DFT results

Compound; Symmetry; Case; Method; Result
Lu3AlO6; R3; at 9 GPa; PBE0@PBE; computed bandgap energy 7.33 eV
SrSc2HfO6; P4/mmm; -; r2SCAN meta-GGA; E_form -3.14 eV per atom
triclinic ordered GaSbTe2.5Se0.5; #1; -; PET-OMat-S (machine-learned potential); "Hill-averaged shear modulus GH 10.21 GPa; polycrystalline Young's modulus (Hill) 25.34 GPa; ν (Hill average) 0.241; polycrystalline longitudinal elastic wave velocity vl 2.386 km s⁻¹; transverse acoustic velocity vT in polycrystalline form 1.394 km s⁻¹; Debye temperature from elastic constants 141.0 K"
orthorhombic Hg2Pb3Se2Te3; #71; -; MACE-MPA-0 (machine-learned potential); E_form -0.27 eV per atom